Relaxed structures from a DFT study of CO adsorbed on β-Si3N4(0001) with 6.0 Cl and 6.0 NH per nm²

They can include metastable forms and reference structures, such as a clean host or a free molecule. Learned potentials proposed many of the starting structures, and made any amorphous part.

A slab (CCl9H27N60OSi45), relaxed in r2SCAN+rVV10 with the first 60 atoms held:
143
Lattice="13.1581 0 0 -6.5791 11.3953 0 0 0 26" pbc="T T F"
H 10.907 0.976 5
H 6.859 1.361 5
H 1.971 1.461 5
H 4.328 4.775 5
H 0.28 5.159 5
H 8.55 5.26 5
H -2.251 8.573 5
H 6.859 8.957 5
H 1.971 9.058 5
H 4.546 1.866 5.36
H -0.657 2.727 5.36
H 9.268 3.005 5.359
H -2.033 5.664 5.36
H 5.922 6.525 5.36
H 2.689 6.803 5.359
H 4.546 9.463 5.36
H -0.657 10.323 5.36
H -3.89 10.602 5.359
N 8.772 0 6.197
Si 10.487 0.212 6.197
Si 7.731 1.379 6.197
Si 1.52 2.207 6.197
N -0.203 2.392 6.197
N 4.609 2.426 6.197
N 8.752 2.779 6.197
N 2.193 3.798 6.197
Si 3.908 4.011 6.197
Si 1.152 5.177 6.197
Si 8.099 6.006 6.197
N -1.97 6.225 6.197
N 6.376 6.191 6.197
N 2.173 6.577 6.197
N -4.386 7.597 6.197
Si -2.672 7.809 6.197
Si 7.731 8.975 6.197
Si 1.52 9.804 6.197
N -0.203 9.989 6.197
N 4.609 10.023 6.197
N -4.406 10.375 6.197
N 4.386 0 7.649
N 10.985 1.02 7.649
N 1.97 1.372 7.649
N 6.782 1.406 7.649
Si 5.059 1.591 7.649
Si -1.152 2.42 7.649
Si 9.251 3.586 7.649
N -2.193 3.799 7.649
N 4.406 4.818 7.649
N 0.203 5.205 7.649
N 8.549 5.171 7.649
Si -1.52 5.389 7.649
Si 5.427 6.218 7.649
Si 2.672 7.384 7.649
N 4.386 7.597 7.649
N -2.173 8.617 7.649
N 1.97 8.969 7.649
N 6.782 9.003 7.649
Si 5.059 9.188 7.649
Si -1.152 10.017 7.649
Si -3.908 11.183 7.649
N 8.772 0 9.105
Si 10.489 0.205 9.099
Si 7.736 1.384 9.098
Si 1.512 2.209 9.098
N -0.215 2.388 9.098
N 4.618 2.419 9.098
N 8.755 2.79 9.098
N 2.193 3.799 9.105
Si 3.909 4.004 9.099
Si 1.157 5.182 9.098
Si 8.092 6.008 9.099
N -1.962 6.217 9.098
N 6.365 6.187 9.098
N 2.175 6.588 9.098
N -4.386 7.597 9.105
Si -2.67 7.802 9.098
Si 7.736 8.981 9.098
Si 1.513 9.806 9.098
N -0.214 9.986 9.097
N 4.617 10.015 9.098
N -4.404 10.387 9.097
N 4.386 0.001 10.647
N 10.969 1.024 10.552
N 1.983 1.384 10.55
N 6.786 1.39 10.551
Si 5.069 1.588 10.558
Si -1.16 2.412 10.558
Si 9.249 3.597 10.558
N -2.193 3.798 10.648
N 4.389 4.824 10.551
N 0.207 5.188 10.551
N 8.562 5.182 10.551
Si -1.51 5.386 10.558
Si 5.419 6.211 10.558
Si 2.669 7.394 10.558
N 4.386 7.596 10.647
N -2.19 8.623 10.55
N 1.982 8.98 10.55
N 6.786 8.986 10.55
Si 5.069 9.183 10.557
Si -1.161 10.011 10.556
Si -3.909 11.194 10.557
N -0.141 2.391 11.923
N 4.579 2.48 11.923
N 8.722 2.724 11.923
N 6.438 6.191 11.923
N -2 6.279 11.922
N 2.142 6.523 11.923
N -0.143 9.991 11.921
N 4.577 10.075 11.923
N -4.436 10.322 11.921
Si 10.465 0.219 11.994
Si 7.735 1.356 11.993
Si 1.538 2.222 11.993
Si 3.886 4.019 11.995
Si 1.156 5.154 11.993
Si 8.116 6.021 11.993
Si -2.693 7.817 11.992
Si 7.737 8.953 11.99
Si 1.535 9.82 11.991
N 8.772 -0.001 12.061
N 2.193 3.798 12.06
N -4.386 7.597 12.06
H 4.578 1.952 12.786
H -0.598 2.655 12.787
H 9.18 2.988 12.786
H -2 5.752 12.786
H 5.979 6.447 12.788
H 2.608 6.779 12.784
H 4.574 9.545 12.785
H -0.599 10.257 12.784
H -3.979 10.586 12.785
Cl 10.967 1.093 13.8
Cl 2.049 1.348 13.796
Cl 6.723 1.35 13.797
Cl 4.383 4.904 13.795
Cl 0.143 5.147 13.796
Cl 8.627 5.147 13.797
Cl -2.191 8.697 13.796
Cl 2.038 8.943 13.795
Cl 6.728 8.953 13.796
C 4.383 8.102 16.164
O 4.482 9.134 16.602

A slab (CCl9H27N60OSi45), relaxed in r2SCAN+rVV10 with the first 60 atoms held:
143
Lattice="13.1581 0 0 -6.5791 11.3953 0 0 0 26" pbc="T T F"
H 10.907 0.976 5
H 6.859 1.361 5
H 1.971 1.461 5
H 4.328 4.775 5
H 0.28 5.159 5
H 8.55 5.26 5
H -2.251 8.573 5
H 6.859 8.957 5
H 1.971 9.058 5
H 4.546 1.866 5.36
H -0.657 2.727 5.36
H 9.268 3.005 5.359
H -2.033 5.664 5.36
H 5.922 6.525 5.36
H 2.689 6.803 5.359
H 4.546 9.463 5.36
H -0.657 10.323 5.36
H -3.89 10.602 5.359
N 8.772 0 6.197
Si 10.487 0.212 6.197
Si 7.731 1.379 6.197
Si 1.52 2.207 6.197
N -0.203 2.392 6.197
N 4.609 2.426 6.197
N 8.752 2.779 6.197
N 2.193 3.798 6.197
Si 3.908 4.011 6.197
Si 1.152 5.177 6.197
Si 8.099 6.006 6.197
N -1.97 6.225 6.197
N 6.376 6.191 6.197
N 2.173 6.577 6.197
N -4.386 7.597 6.197
Si -2.672 7.809 6.197
Si 7.731 8.975 6.197
Si 1.52 9.804 6.197
N -0.203 9.989 6.197
N 4.609 10.023 6.197
N -4.406 10.375 6.197
N 4.386 0 7.649
N 10.985 1.02 7.649
N 1.97 1.372 7.649
N 6.782 1.406 7.649
Si 5.059 1.591 7.649
Si -1.152 2.42 7.649
Si 9.251 3.586 7.649
N -2.193 3.799 7.649
N 4.406 4.818 7.649
N 0.203 5.205 7.649
N 8.549 5.171 7.649
Si -1.52 5.389 7.649
Si 5.427 6.218 7.649
Si 2.672 7.384 7.649
N 4.386 7.597 7.649
N -2.173 8.617 7.649
N 1.97 8.969 7.649
N 6.782 9.003 7.649
Si 5.059 9.188 7.649
Si -1.152 10.017 7.649
Si -3.908 11.183 7.649
N 8.772 0 9.105
Si 10.488 0.206 9.098
Si 7.736 1.384 9.098
Si 1.513 2.209 9.098
N -0.214 2.389 9.098
N 4.618 2.419 9.098
N 8.755 2.79 9.098
N 2.193 3.799 9.105
Si 3.909 4.004 9.098
Si 1.157 5.182 9.098
Si 8.092 6.008 9.098
N -1.962 6.217 9.098
N 6.364 6.187 9.098
N 2.176 6.588 9.098
N -4.386 7.597 9.105
Si -2.67 7.803 9.098
Si 7.736 8.981 9.098
Si 1.513 9.806 9.098
N -0.214 9.985 9.098
N 4.618 10.015 9.098
N -4.404 10.387 9.098
N 4.386 0 10.647
N 10.968 1.026 10.551
N 1.983 1.384 10.55
N 6.786 1.389 10.551
Si 5.069 1.587 10.557
Si -1.16 2.413 10.558
Si 9.249 3.596 10.557
N -2.193 3.799 10.648
N 4.389 4.824 10.55
N 0.206 5.188 10.55
N 8.562 5.182 10.55
Si -1.51 5.386 10.557
Si 5.419 6.211 10.558
Si 2.67 7.395 10.558
N 4.386 7.597 10.648
N -2.19 8.623 10.55
N 1.983 8.98 10.551
N 6.786 8.986 10.55
Si 5.069 9.184 10.558
Si -1.16 10.01 10.557
Si -3.909 11.194 10.557
N -0.141 2.391 11.922
N 4.578 2.48 11.922
N 8.721 2.725 11.922
N 6.438 6.19 11.923
N -2.001 6.279 11.922
N 2.142 6.523 11.922
N -0.141 9.988 11.922
N 4.578 10.077 11.922
N -4.436 10.322 11.921
Si 10.465 0.221 11.993
Si 7.735 1.356 11.993
Si 1.537 2.222 11.992
Si 3.885 4.018 11.992
Si 1.155 5.154 11.993
Si 8.117 6.022 11.991
Si -2.693 7.818 11.993
Si 7.735 8.954 11.992
Si 1.538 9.819 11.993
N 8.772 0 12.06
N 2.192 3.798 12.059
N -4.386 7.597 12.06
H 4.578 1.952 12.785
H -0.598 2.655 12.786
H 9.181 2.985 12.785
H -2 5.752 12.786
H 5.981 6.457 12.787
H 2.599 6.786 12.786
H 4.576 9.549 12.786
H -0.598 10.253 12.786
H -3.98 10.586 12.785
Cl 10.965 1.101 13.796
Cl 2.048 1.348 13.796
Cl 6.723 1.351 13.797
Cl 4.386 4.898 13.795
Cl 0.143 5.148 13.796
Cl 8.63 5.147 13.795
Cl -2.193 8.696 13.797
Cl 2.049 8.945 13.796
Cl 6.724 8.949 13.795
O 6.012 6.608 16.237
C 6.865 6.048 16.715

A slab (CCl9H27N60OSi45), relaxed in r2SCAN+rVV10 with the first 60 atoms held:
143
Lattice="13.1581 0 0 -6.5791 11.3953 0 0 0 26" pbc="T T F"
H 10.907 0.976 5
H 6.859 1.361 5
H 1.971 1.461 5
H 4.328 4.775 5
H 0.28 5.159 5
H 8.55 5.26 5
H -2.251 8.573 5
H 6.859 8.957 5
H 1.971 9.058 5
H 4.546 1.866 5.36
H -0.657 2.727 5.36
H 9.268 3.005 5.359
H -2.033 5.664 5.36
H 5.922 6.525 5.36
H 2.689 6.803 5.359
H 4.546 9.463 5.36
H -0.657 10.323 5.36
H -3.89 10.602 5.359
N 8.772 0 6.197
Si 10.487 0.212 6.197
Si 7.731 1.379 6.197
Si 1.52 2.207 6.197
N -0.203 2.392 6.197
N 4.609 2.426 6.197
N 8.752 2.779 6.197
N 2.193 3.798 6.197
Si 3.908 4.011 6.197
Si 1.152 5.177 6.197
Si 8.099 6.006 6.197
N -1.97 6.225 6.197
N 6.376 6.191 6.197
N 2.173 6.577 6.197
N -4.386 7.597 6.197
Si -2.672 7.809 6.197
Si 7.731 8.975 6.197
Si 1.52 9.804 6.197
N -0.203 9.989 6.197
N 4.609 10.023 6.197
N -4.406 10.375 6.197
N 4.386 0 7.649
N 10.985 1.02 7.649
N 1.97 1.372 7.649
N 6.782 1.406 7.649
Si 5.059 1.591 7.649
Si -1.152 2.42 7.649
Si 9.251 3.586 7.649
N -2.193 3.799 7.649
N 4.406 4.818 7.649
N 0.203 5.205 7.649
N 8.549 5.171 7.649
Si -1.52 5.389 7.649
Si 5.427 6.218 7.649
Si 2.672 7.384 7.649
N 4.386 7.597 7.649
N -2.173 8.617 7.649
N 1.97 8.969 7.649
N 6.782 9.003 7.649
Si 5.059 9.188 7.649
Si -1.152 10.017 7.649
Si -3.908 11.183 7.649
N 8.772 0 9.105
Si 10.488 0.206 9.098
Si 7.736 1.384 9.098
Si 1.513 2.209 9.098
N -0.214 2.389 9.098
N 4.617 2.419 9.098
N 8.755 2.79 9.098
N 2.193 3.799 9.105
Si 3.909 4.004 9.099
Si 1.157 5.182 9.098
Si 8.092 6.008 9.098
N -1.962 6.217 9.098
N 6.365 6.187 9.098
N 2.176 6.588 9.098
N -4.386 7.597 9.105
Si -2.67 7.803 9.098
Si 7.736 8.981 9.098
Si 1.513 9.806 9.098
N -0.214 9.986 9.098
N 4.618 10.016 9.098
N -4.404 10.387 9.098
N 4.386 0 10.648
N 10.968 1.026 10.55
N 1.983 1.384 10.55
N 6.785 1.389 10.55
Si 5.069 1.587 10.558
Si -1.16 2.413 10.558
Si 9.249 3.597 10.558
N -2.193 3.799 10.648
N 4.389 4.824 10.55
N 0.207 5.188 10.55
N 8.562 5.182 10.551
Si -1.51 5.386 10.558
Si 5.419 6.211 10.558
Si 2.67 7.395 10.557
N 4.386 7.597 10.647
N -2.19 8.623 10.551
N 1.983 8.98 10.55
N 6.786 8.986 10.551
Si 5.069 9.184 10.557
Si -1.16 10.01 10.557
Si -3.91 11.193 10.558
N -0.142 2.392 11.923
N 4.578 2.481 11.922
N 8.721 2.724 11.922
N 6.438 6.19 11.922
N -2.001 6.279 11.922
N 2.143 6.524 11.922
N -0.141 9.988 11.922
N 4.578 10.077 11.922
N -4.438 10.322 11.922
Si 10.464 0.22 11.992
Si 7.734 1.356 11.993
Si 1.537 2.223 11.992
Si 3.886 4.019 11.993
Si 1.156 5.155 11.993
Si 8.117 6.021 11.993
Si -2.693 7.818 11.993
Si 7.734 8.953 11.993
Si 1.537 9.819 11.993
N 8.772 0 12.06
N 2.193 3.799 12.06
N -4.386 7.597 12.06
H 4.579 1.953 12.786
H -0.597 2.661 12.786
H 9.177 2.99 12.786
H -2.002 5.751 12.786
H 5.981 6.455 12.786
H 2.599 6.788 12.785
H 4.578 9.549 12.785
H -0.598 10.251 12.786
H -3.978 10.583 12.786
Cl 10.966 1.099 13.795
Cl 2.048 1.349 13.796
Cl 6.723 1.35 13.796
Cl 4.387 4.898 13.797
Cl 0.145 5.149 13.795
Cl 8.628 5.147 13.796
Cl -2.193 8.697 13.796
Cl 2.048 8.945 13.796
Cl 6.723 8.948 13.796
O -0.624 2.865 16.27
C 0.09 2.094 16.675

A slab (CCl9H27N60OSi45), relaxed in r2SCAN+rVV10 with the first 60 atoms held:
143
Lattice="13.1581 0 0 -6.5791 11.3953 0 0 0 26" pbc="T T F"
H 10.907 0.976 5
H 6.859 1.361 5
H 1.971 1.461 5
H 4.328 4.775 5
H 0.28 5.159 5
H 8.55 5.26 5
H -2.251 8.573 5
H 6.859 8.957 5
H 1.971 9.058 5
H 4.546 1.866 5.36
H -0.657 2.727 5.36
H 9.268 3.005 5.359
H -2.033 5.664 5.36
H 5.922 6.525 5.36
H 2.689 6.803 5.359
H 4.546 9.463 5.36
H -0.657 10.323 5.36
H -3.89 10.602 5.359
N 8.772 0 6.197
Si 10.487 0.212 6.197
Si 7.731 1.379 6.197
Si 1.52 2.207 6.197
N -0.203 2.392 6.197
N 4.609 2.426 6.197
N 8.752 2.779 6.197
N 2.193 3.798 6.197
Si 3.908 4.011 6.197
Si 1.152 5.177 6.197
Si 8.099 6.006 6.197
N -1.97 6.225 6.197
N 6.376 6.191 6.197
N 2.173 6.577 6.197
N -4.386 7.597 6.197
Si -2.672 7.809 6.197
Si 7.731 8.975 6.197
Si 1.52 9.804 6.197
N -0.203 9.989 6.197
N 4.609 10.023 6.197
N -4.406 10.375 6.197
N 4.386 0 7.649
N 10.985 1.02 7.649
N 1.97 1.372 7.649
N 6.782 1.406 7.649
Si 5.059 1.591 7.649
Si -1.152 2.42 7.649
Si 9.251 3.586 7.649
N -2.193 3.799 7.649
N 4.406 4.818 7.649
N 0.203 5.205 7.649
N 8.549 5.171 7.649
Si -1.52 5.389 7.649
Si 5.427 6.218 7.649
Si 2.672 7.384 7.649
N 4.386 7.597 7.649
N -2.173 8.617 7.649
N 1.97 8.969 7.649
N 6.782 9.003 7.649
Si 5.059 9.188 7.649
Si -1.152 10.017 7.649
Si -3.908 11.183 7.649
N 8.772 0 9.105
Si 10.488 0.205 9.098
Si 7.736 1.384 9.098
Si 1.513 2.209 9.098
N -0.214 2.389 9.098
N 4.618 2.419 9.098
N 8.755 2.79 9.098
N 2.193 3.799 9.105
Si 3.909 4.004 9.099
Si 1.157 5.182 9.098
Si 8.092 6.008 9.098
N -1.962 6.217 9.098
N 6.365 6.187 9.098
N 2.176 6.588 9.098
N -4.386 7.597 9.105
Si -2.67 7.802 9.098
Si 7.736 8.981 9.098
Si 1.513 9.806 9.098
N -0.214 9.986 9.098
N 4.618 10.015 9.098
N -4.404 10.387 9.098
N 4.386 0 10.647
N 10.968 1.026 10.55
N 1.983 1.384 10.55
N 6.786 1.389 10.55
Si 5.069 1.588 10.558
Si -1.16 2.413 10.557
Si 9.249 3.596 10.557
N -2.193 3.799 10.648
N 4.389 4.824 10.551
N 0.207 5.188 10.551
N 8.562 5.182 10.55
Si -1.51 5.386 10.558
Si 5.419 6.211 10.558
Si 2.67 7.395 10.557
N 4.386 7.597 10.648
N -2.19 8.623 10.55
N 1.983 8.98 10.55
N 6.786 8.986 10.551
Si 5.069 9.184 10.558
Si -1.161 10.01 10.557
Si -3.91 11.193 10.557
N -0.141 2.392 11.922
N 4.579 2.481 11.922
N 8.721 2.725 11.922
N 6.438 6.19 11.922
N -2 6.279 11.922
N 2.142 6.523 11.922
N -0.142 9.989 11.921
N 4.578 10.077 11.923
N -4.437 10.322 11.922
Si 10.464 0.22 11.991
Si 7.734 1.356 11.993
Si 1.538 2.222 11.993
Si 3.886 4.019 11.993
Si 1.156 5.154 11.993
Si 8.117 6.021 11.993
Si -2.693 7.818 11.992
Si 7.735 8.952 11.993
Si 1.536 9.819 11.992
N 8.772 0 12.06
N 2.193 3.798 12.06
N -4.386 7.597 12.059
H 4.579 1.953 12.786
H -0.597 2.661 12.785
H 9.176 2.99 12.786
H -2.001 5.751 12.786
H 5.982 6.456 12.786
H 2.603 6.783 12.785
H 4.58 9.551 12.788
H -0.599 10.254 12.785
H -3.98 10.585 12.785
Cl 10.964 1.103 13.795
Cl 2.048 1.348 13.797
Cl 6.724 1.349 13.797
Cl 4.387 4.899 13.796
Cl 0.144 5.148 13.796
Cl 8.628 5.147 13.796
Cl -2.192 8.697 13.796
Cl 2.045 8.944 13.795
Cl 6.723 8.947 13.795
O 4.478 9.564 16.246
C 4.007 10.468 16.726
